First-principles data

PBEsol on r2SCAN geometries predicts that a missing Ta atom in amorphous TaC (averaged over the different sites) (remark: not checked against measurements; a learned potential made the glass; sites were chosen for an easy hop of the host's atom) has a barrier for a nearby tantalum atom to jump into the vacant site of 1.49 eV. PBEsol on r2SCAN geometries predicts that a missing Ta atom in amorphous Ta50C25N25 (averaged over the different sites) (remark: not checked against measurements; a learned potential made the glass; sites were chosen for an easy hop of the host's atom) has a barrier for a nearby tantalum atom to jump into the vacant site of 1.33 eV. PBEsol on r2SCAN geometries gives a vacancy of Ta in amorphous Ir45Ta55 (mean over sites) (remark: not checked against measurements; a learned potential made the glass; only 2 sites gave a value; sites were chosen for an easy hop of the host's atom) a barrier for a nearby tantalum atom to jump into the vacant site of 0.45 eV. PBEsol on r2SCAN geometries predicts that a missing Ta atom in amorphous Ta2N (averaged over the different sites) (remark: not checked against measurements; a learned potential made the glass; sites were chosen for an easy hop of the host's atom) has a barrier for a nearby tantalum atom to jump into the vacant site of 0.69 eV. DFT-r2SCAN gives a missing Ta atom in amorphous TaN (averaged over the different sites) (remark: not checked against measurements; a learned potential made the glass; sites were chosen for an easy hop of the host's atom) a barrier for a nearby tantalum atom to jump into the vacant site of 1.58 eV.